First-principles data

Within r2SCAN+rVV10, PbGeO3 (P21/c) is found to have a formation energy per atom of -1.64 eV/atom.
Within r2SCAN+rVV10, PbMgI<sub>4</sub> (P-3m1, No. 164) is found to have a net magnetic moment μ of 0.00 μB per atom.
Lu3Zr (I4/mmm) was studied in PBE, where its formation energy per atom equals 0.07 eV/atom.
Within r2SCAN, FeSb (Cmcm) is found to have a maximum local magnetic moment of 2.51 μ_B, a magnetization of 0.00 T, an abs(P(E<sub>F</sub>)) of 0.0 % and a FM stabilisation energy against the most favourable competing order of -64 meV per magnetic atom.
Within r2SCAN, Li<sub>5</sub>TiN<sub>3</sub> (C2/m, No. 12) is found to have a D<sub>calc</sub> of 2.41 g cm⁻³ and an energy of cohesion of 3.95 eV/atom. When Li5TiN3 (cubic, Ia-3) is measured, the density is 2.3 g/cm³.
Within r2SCAN, Ho<sub>2</sub>O<sub>2</sub>Se (P-3m1, No. 164) is found to have an elongation ratio of the Wulff shape of 1.34, a particle flatness (Wulff model) of 1, a percentage area of the main crystallographic form in the equilibrium habit of 96 %, a mean specific surface energy of the Wulff polyhedron of 0.74 J/m2, an energy of formation of a 5 nm nanocrystal of -3.341 eV/atom and a particle sphericity from the Wulff construction of 0.81.
Rh<sub>2</sub>Ge<sub>3</sub>O<sub>10</sub> (C2/m, No. 12) was studied in r2SCAN, where its mean atomic volume equals 10.1 Å³/atom.
Within r2SCAN+U with independent particles and HSE06's gap, where absorption reaches 1 per μm, Ba<sub>2</sub>MnFeO<sub>6</sub> (Amm2, No. 38) (gap: HSE06, wavelength: 589, thickness: 500) is found to have a photon energy at α = 1 × 10⁴ cm⁻¹ of 1.68 eV.